First-principles data

## CdZn2SeTe2 (C222), neutral Li interstitial, 24-atom supercell, referenced to the pure elements
r²SCAN+SOC results
remark: doubtful: it includes the strain energy of another functional's geometry
formation energy E_f: -0.20 eV

## Sb4Te3 (R-3m), Fe-on-Sb substitution (site 2 of 4), 1 of 32 replaced
rVV10 results
remark: doubtful: the moment doesn't fit the electron count, so bands are partly filled on this k-mesh
total magnetic moment per cell: 4.026 μ_B
highest spin magnetic moment among all atomic sites: 3.198 μ_B

## SbTeSe (C2/m)
mTASK results
remark: doubtful
hole effective mass (harmonic mean over directions): 0.402 m0

## Rb3LuF6 (C2/m), (010) surface, 9.9 Å film
rev-vdW-DF2 results
EA: 2.43 eV

## Ge7SbSi16 (C2/m), two solute atoms near each other
GGA-PBEsol results
pair binding energy (negative = bound): 0.208 eV

## Ba3SrTa2O9 (P-3m1), Rb-on-Ba substitution (12-fold site), dopant: Rb, 16.7%
HSE results
computed largest spacing between adjacent energy levels near the Fermi level: 4.476 eV
computed ε(lowest unoccupied) − ε(highest occupied): 0.000 eV
total magnetic moment per cell: 1 μ_B
highest spin magnetic moment among all atomic sites: 0.117 μ_B

## Gd2CCl (R-3m)
SevenNet-l3i5 (machine-learned potential) results
atomic volume: 20.4 Å3/atom

## ThZn4 (100) surface (I4/mmm), 4.2-Å-thick slab
optPBE-vdW results
remark: doubtful
density of electronic states g(E) within roughly 0.2 eV on either side of the Fermi level: 0.697 states/eV per atom